Calculated properties

We ran r2SCAN+rVV10 on Ni3Ga7 (Im-3m, cubic) and found that its density is 7.62 g/cm³, its cohesive energy is 3.91 eV/atom and its states at Fermi level is 0.21 per eV per atom.